When the C49 ZrSi2 (021)/orthorhombic Sr2Sn (001) interface is calculated with r2SCAN+rVV10, the shortest distance across the interface is 2.59 angstrom and the interface dipole potential step ΔV is 2.40 eV.
When the 1T-PdTe2 (0001)/rhombohedral LaAlO3 (0001) interface is calculated with r2SCAN+rVV10, the shortest distance across the interface is 2.84 angstrom and the interface dipole potential step ΔV is 0.51 eV.
We ran r2SCAN+rVV10 on Fdd2 Y3Ge5(010) on P42/mnm TiO2(100) and found that its shortest distance across the interface is 2.16 angstrom and its interface dipole potential step ΔV is -1.86 eV.
When P63/mmc Hf(10-11) on P-62m SrP(10-10) is calculated with r2SCAN+rVV10, the shortest distance across the interface is 2.53 angstrom and the interface dipole potential step ΔV is 1.80 eV.